Calculated properties

crystal  system  theory  bond length from Zn to the ligand's phenolic O [Å]  bond length from Zn to the ligand's phenolic OH [Å]  shortest Zn–O(aqua) bond length [Å]  longest Zn–OH2 bond length [Å]
[Zn(C6H5O2)(H2O)4]+ in aqueous media  octahedral, singlet, ligand bound by 1 phenolic O and 1 phenolic OH, protonated at coordinated phenolic O; ligand, in any protonation state: catecholate  B3LYP-D4/C-PCM with no outer waters  1.984  2.207  2.110  2.178